Calculated properties

DFT (r2SCAN) predicts that cubic perovskite potassium niobium oxide (uniaxial [001] strain of +3%) has a calculated smallest direct gap of 2.519 eV.
DFT (r2SCAN) gives barium tetragermanate (BaGe4O9) (P321, #150) ((11-20) in-plane biaxial strain of +0.8%) a strain normal to the (11-20) plane of -0.670 %.
DFT (r2SCAN) predicts that W2AlTlO8 (P-3m1, #164) (remark: doubtful) has a mean electron mass of 3.19 electron masses.
LAK predicts that La2VAlO6 (P4/mmm) (remark: doubtful: it includes the strain energy of another functional's geometry) has an energy of formation of -3.48 eV per atom.
DFT (r2SCAN) gives Bi2Mg7 (P-31m, #162) a density of 4.404 g/cm³, a mean distance to the nearest neighbour of 3.139 Å, a lattice constant a of 5.828 Å, a lattice constant c of 7.537 Å and a mean distance from the Mg site to its 12 nearest neighbours of 3.266 Å.
DFT (r2SCAN) predicts that MnFeO3 (P21/m, #11) has a shortest distance from O to its first shell of neighbours of 1.879 Å and a longest distance from O to its first shell of neighbours of 2.298 Å.
optB88-vdW predicts that BiAg3Rb2KSb (R3m, #160) has an energy of formation of -0.33 eV per atom.
PBEsol+DMFT gives AuNb (P4/mmm, #123) a largest lasting moment of a d shell in the paramagnet of 0.161 μB, a largest instantaneous moment of a d shell of 1.762 μB and a mass enhancement of the quasiparticles of 1.137.
PET-MAD-S 1.6+D3(BJ) (machine-learned potential) gives C10H4Br4N2 (Cc, #9) (remark: without LO-TO splitting) a top optical phonon of 3207 cm⁻¹.
PBEsol+DMFT gives PdRu2Co (P4/mmm, #123) a largest lasting moment of a d shell in the paramagnet of 0.588 μB, a largest instantaneous moment of a d shell of 1.603 μB and a mass enhancement of the quasiparticles of 1.566.
HSE06+D3(BJ) gives C5H5ClIAs (P21/m) a calculated band gap of 3.26 eV.
MS0 gives Al7PSb6 (I-4m2) a volume of 28.3 Å³ per atom.
DFT (PBEsol) predicts that Cd3STe2 (Imm2, #44) has a volume of 30.8 Å³ per atom.
r²SCAN+rVV10 gives Ti3Te4 (R-3m, #166) a volume of 25.9 Å³ per atom.
PET-OMat-S (machine-learned potential) predicts that FeMn (Pm-3m, #221) has a volume of 11.1 Å³ per atom.
LC-ωPBE predicts that PbGeAs2O8 (C2/m, #12) (cell parameters taken from BaGeAs2O8) has a calculated smallest direct gap of 10.59 eV.
DFT (LDA) gives Sn2Pb2SSe3 (P4mm, #99) a volume of 25.8 Å³ per atom.
hybrid DFT (HSE06) predicts that Sn2HgMgO6 (R3, #146) has a calculated band gap of 2.68 eV.
SevenNet-l3i5 (machine-learned potential) predicts that Nb5Ag (Cmmm) (+0.8% uniaxial strain along [001]) has a volume of 18.2 Å³ per atom.
PET-OMat-S (machine-learned potential) gives Sr3CaO (Pm-3m) an elastic constant C11 of 28.20 GPa, an elastic constant C12 of 32.83 GPa and an elastic constant C44 of 25.00 GPa.
DFT (r2SCAN) gives CuMoNb2 (P4/mmm, #123) a calculated band gap of 0.00 eV.
DFT (r2SCAN) gives Zn2Pu (P6/mmm, #191) a net moment of 1.84 μB per atom.
PET-OMat-S (machine-learned potential) predicts that TiCu2Ag2S4 (I-42m, #121) has a shear modulus (Hill average) of 24.47 GPa, a Young's modulus (Hill average) of 64.55 GPa, an elastic constant C11 of 95.62 GPa, an elastic constant C12 of 36.72 GPa, an elastic constant C13 of 45.45 GPa and an elastic constant C33 of 88.54 GPa.
mTASK predicts that CdAl4Sb4O (R3m) has a mean electron mass of 0.19 electron masses.
DFT (LDA) predicts that LiAuAl2Se4 (I-42m) (remark: doubtful: it includes the strain energy of another functional's geometry) has an energy of formation of -0.74 eV per atom.
DFT (r2SCAN) gives Mo2TiZrSi2 (Pmn21, #31) (cell parameters taken from HfZrMo2Si2) a mean distance to the nearest neighbour of 2.593 Å and a mean distance from the Ti site to its 9 nearest neighbours of 2.869 Å.
HISS predicts that Al4GaN2As3 (I-4m2, #119) has a calculated band gap of 0.32 eV.
hybrid DFT (HSE06) predicts that Mo16AgAu (C2/m) (remark: doubtful: it includes the strain energy of another functional's geometry) has an energy of formation of 0.24 eV per atom.
DFT (PBEsol) predicts that NiPdFeV (P2/m, #10) has a volume of 12.3 Å³ per atom.
optB88-vdW predicts that SnGe6Se3Te4 (R3m, #160) (remark: doubtful: it includes the strain energy of another functional's geometry) has an energy of formation of -0.19 eV per atom.
DFT (PBEsol) gives Cu2BaSb2 (P4/nmm, #129) an energy of formation of -0.51 eV per atom.
WC predicts that AuCaSb (P63mc, #186) ((10-10) plane strained biaxially by +2.4%, remaining dimensions unchanged) has a density of states within about 0.2 eV of the Fermi level of 0.046 states/eV per atom, an energy relative to the unstrained cell of 12.17 meV/atom and a mean in-plane stress, positive in tension of 3.158 GPa.